Calculated properties

| compound | symmetry | system | functional | remark | surface energy [J/m²] |
|---|---|---|---|---|---|
| 3R-AlCuO2(01-12) surface | - | - | r2SCAN | - | 1.09 |
| In3Nb12Ta(1 0 2) surface | Pmmm | - | r2SCAN | - | 2.24 |
| SiSe2 | I-42d | (101) surface | r2SCAN+rVV10 | - | 0.72 |
| Re2V13(1 -2 1) surface | P-1 | - | r2SCAN | - | 2.75 |
| RhY6S5(1 0 -1) surface | C2/m | - | r2SCAN | - | 0.78 |
| Be4Ru(1 2 1) surface | I4/m | - | r2SCAN | - | 2.19 |
| NbGeH(10-10) surface | P-6m2 | - | r2SCAN | - | 1.86 |
| zincblende MgSe(2 1 1) surface | - | - | r2SCAN | - | 0.71 |
| Sr3Cu4Zn4 | Immm | (103) surface | r2SCAN | - | 0.84 |
| Rh2TaGa | Fm-3m | (211) surface | r2SCAN | - | 1.65 |
| Zr4ScTe8(1 0 -1) surface | C2/m | - | r2SCAN | - | 0.43 |
| CoFe7(01-12) surface | R-3m | - | r2SCAN | - | 2.81 |
| O3-ScNaO2(10-14) surface | - | - | r2SCAN | - | 0.88 |
| TiW3 | Immm | (110) surface | r2SCAN | - | 3.42 |
| In14Co7Zr9(1 1 0) surface | Fm-3m | - | r2SCAN | - | 1.30 |
| LaAsTe | Pnma | (210) surface | r2SCAN+D4 | - | 0.78 |
| Pt2LaB(11-22) surface | P6222 | - | r2SCAN | - | 1.40 |
| In5As3Se3 | Pmm2 | (110) surface | r2SCAN+rVV10 | - | 0.68 |
| AlCoFe(01-12) surface | P3m1 | - | r2SCAN | - | 2.17 |
| Bi2Pt2Cs(1 0 5) surface | I4/mmm | - | r2SCAN+rVV10 | perhaps lowered by a distortion | 0.32 |
| Mn2MgAs2(10-12) surface | P-3m1 | - | r2SCAN | may be polar | 0.94 |
| CuIrB(0 1 0) surface | Fdd2 | - | r2SCAN | - | 2.02 |
| Cd(C6H6PO2)Cl·H2O(1 0 0) surface | C2/c | - | r2SCAN+rVV10 | - | 0.17 |
| Sr3B2O6(01-15) surface | R-3c | - | r2SCAN | - | 0.80 |